Simulation summary

Ag$_2$NiRhAl$_2$ (#99), at 5 GPa | PBEsol | V/N: 14 A^3/atom
YBr$_3$ (#59) | PBEsol | calculated min. direct gap: 2.918 eV
ZrTi$_2$Nb$_6$ (#12) | PBEsol | density of states N(E) averaged over approximately E$_F$ ± 0.2 eV: 1.634 states/eV per atom | VRH shear modulus G: 25.42 GPa | modulus of elasticity (Hill average): 72.18 GPa | ν (Hill average): 0.420 | longitudinal sound speed in the polycrystalline material: 4.872 km s⁻¹ | S-wave velocity of the polycrystalline material: 1.811 km s⁻¹
AuPd$_2$AgSn$_2$ (#156) | PET-OMat-S (machine-learned potential) | V/N: 19 A^3/atom
PF$_3$ (#40) | GW (G0W0@HSE06) | calculated E$_g$: 10.6 eV
NaLiCa2I6 (R3) | PET-OMat-S (machine-learned potential) | formation energy from the elements: -1.6 eV per atom
Ba5Ga5Sn (P-6m2) | HSEsol+SOC | calculated E$_g$: 0.0 eV
triclinic Mg$_2$V$_2$O$_7$, +1% uniaxial strain along [010], other dimensions held | HSE06 | mean NN distance: 1.746 Å | shortest V–X distance (X in the first shell): 1.616 Å | first-shell V bond distance (max.): 1.801 Å